First-principles data

NiScF₅ [C2/c, monoclinic]; r²SCAN+U; electrons per atom (filled shells, Ni 3d) 8.1; band centre from the valence band top (filled shells, Ni 3d) -1.42 eV; electrons per atom (filled shells, Sc 3d) 1.0; band centre from the valence band top (filled shells, Sc 3d) -3.42 eV; electrons per atom (filled shells, F 2p) 5.6; band centre from the valence band top (filled shells, F 2p) -2.90 eV
SrCa₂MgBr₈ [P2/m, monoclinic]; r²SCAN+rVV10; electrons per atom (filled shells, Br 4p) 5.8; band centre from the valence band top (filled shells, Br 4p) -1.31 eV
C₈H₂₂Br₂Si₃ [C2/c, monoclinic]; r²SCAN+rVV10; electrons per atom (filled shells, Si 3p) 2.2; electrons per atom (filled shells, C 2p) 3.6; band centre from the valence band top (filled shells, C 2p) -3.94 eV; electrons per atom (filled shells, H 1s) 0.7; band centre from the valence band top (filled shells, H 1s) -5.63 eV; electrons per atom (filled shells, Br 4p) 5.2
CaMg₆Zn₆ [P6/mmm, hexagonal]; r2SCAN; electrons per atom (filled shells, Zn 3d) 10; band centre from the Fermi level (filled shells, Zn 3d) -7.65 eV